Calculated properties

Calculations on orthorhombic AlGaN2(010) [wurtzite (10-10)] covered by fcc Cu(111), coincidence cell 4 with r²SCAN+rVV10 (remark: this method failed a lab check: work of separation) yield an ideal work of separation of 1.98 J/m2.
Calculations on CuAl2SiBS7 (P31) with r²SCAN yield a V/N of 21.1 Å³ per atom.
Calculations on Tl3Ga5O12 (Pc) with r²SCAN+rVV10 yield a V/N of 11.8 Å³ per atom.
With r²SCAN+rVV10, we obtain for the YF3(001)–Ce(001) interface an interfacial distance of 2.06 angstrom.
Calculations on the β-(Al0.25Ga0.75)2O3/β-Al1.5In0.25Ga0.25O3 interface, (−201) orientation, at the in-plane lattice constant of β-AlGaO3 with a dielectric-dependent hybrid + SOC (remark: this method failed a lab check: barrier for holes) yield a barrier height for holes going from β-(Al0.25Ga0.75)2O3 to β-Al1.5In0.25Ga0.25O3 of 0.0908 eV.
Calculations on C49 ZrSi2(021) covered by fcc Pd(100) with r²SCAN+rVV10 yield an ideal work of separation of 4.26 J/m2, a minimum distance across the interface d_min of 2.21 angstrom and a contact potential difference Φ(Pd) − Φ(ZrSi2) of 0.307 eV.
Calculations on Mg6Zn2TeSe2S5 (P-4m2) with r²SCAN yield a calculated density of 3.15 g/cm^3, an energy relative to competing phases of 34 meV per atom and an atomization energy per atom of 3.58 eV atom⁻¹.
Calculations on LaNiC2 (Amm2) with r²SCAN yield a K0 of 141 GPa.
Calculations on γ-AgI(110) covered by cubic CaTe(100) with r²SCAN+rVV10 yield an ideal work of separation of 0.456 J/m2, a minimum distance across the interface d_min of 2.75 angstrom and an interfacial dipole of -0.899 eV.
With r²SCAN, we obtain for a (113)-oriented V5B6 surface (Amm2) a surface energy per unit area of 3.24 J/m2.
Calculations on trigonal MgO2H2(0001) covered by cubic Fe(110), coincidence cell 2 with r²SCAN+rVV10 (remark: this method failed a lab check: work of separation) yield an ideal work of separation of 0.410 J/m2.
Calculations on cubic C(100) covered by orthorhombic TiSi(210), coincidence cell 2 with r²SCAN+rVV10 with HSE06 band edges (remark: this method failed a lab check: a barrier's change between two metals on one substrate) yield an n-type SBH of 4.31 eV and a p-type SBH of 0.993 eV.
Calculations on the InAsP (68.75% P)/In0.375Al0.625As0.8125P0.1875 interface, (001) orientation, at the in-plane lattice constant of InP with HSE06 + SOC yield a barrier height for electrons going from InAs0.3125P0.6875 to In0.375Al0.625As0.8125P0.1875 of 0.614 eV, a barrier height for holes going from InAs0.3125P0.6875 to In0.375Al0.625As0.8125P0.1875 of 0.0895 eV, a calculated band gap of InAs0.3125P0.6875 of 1.02 eV and a calculated band gap of In0.375Al0.625As0.8125P0.1875 of 1.72 eV.
With r²SCAN+rVV10 with HSE06 band edges, we obtain for an orthorhombic CaBr2(100)/monoclinic BiSe2(10-1) heterostructure a barrier height for holes going from CaBr2 to BiSe2 of -1.79 eV and a barrier height for electrons going from BiSe2 to CaBr2 of 3.15 eV.
Calculations on P42/mnm TaO2(100) on F-43m AlSb(111)B with r²SCAN+rVV10 yield a minimum distance across the interface d_min of 1.79 angstrom and an interfacial dipole of -0.234 eV.
Calculations on rock-salt KI(100) covered by cubic RuAl(110) with r²SCAN+rVV10 yield a minimum distance across the interface d_min of 2.90 angstrom and an interfacial dipole of 2.15 eV.